Simulation summary

Crystal; Space group; System; Functional; Result
MgPd3Pt2; P-3m1; -; EAM (force field); lowest optical phonon at the zone centre (negative if imaginary) 64.92 cm⁻¹
CaCu3; R-3m; -; DFT-r2SCAN; "resistivity from phonons at 300 K (in the basal plane) 6.691 μΩ cm; resistivity from phonons at 300 K (along c) 29.98 μΩ cm; electron-phonon coupling constant λ 0.337; electrons' mean free path at 300 K 12.60 nm"
GePb2Te3; P-3m1; -; PET-OMat-S (machine-learned potential); bulk modulus 41 GPa
GaBAsSb; Pmm2; -; DFT-r2SCAN; "transverse speed of sound in a polycrystal 3.215 km/s; elastic Debye temperature 386.4 K"
BeO2; Pa-3; +2% biaxial (001) strain at constant perpendicular cell length; DFT-r2SCAN; "lowest optical phonon at the zone centre (negative if imaginary) 246.4 cm⁻¹; mean electronic relative permittivity 3.511; long-wavelength refractive index (mean over directions) 1.874"
CsRbKSb; F-43m; -; DFT-PBEsol; volume 40.9 Å³ per atom
Zr2PtS4Se2; P3m1; -; DD-r2SCANH; computed band gap 1.00 eV
Mg3Sc2; R-3m; -; SevenNet-l3i5 (machine-learned potential); formation energy -0.02 eV per atom
L12 Ni3Si; -; +2.25% shear, axes [110] and [001]; DFT-HSE06; "density of states within about 0.2 eV of the Fermi level 0.341 states/eV per atom; mean Fermi velocity 1.922 10⁵ m/s; energy relative to the unstrained cell 2.199 meV/atom; shear stress 3.099 GPa"
MoSi; P213; -; SCAN; density of states within about 0.2 eV of the Fermi level 0.616 states/eV per atom
V4Ni; C2/m; (001) biaxial strain, ε = +3%; DFT-PBEsol; lowest optical phonon at the zone centre (negative if imaginary) 118.1 cm⁻¹
Mg2Cu3S4Te; R3m; -; rVV10; density of states within about 0.2 eV of the Fermi level 0.663 states/eV per atom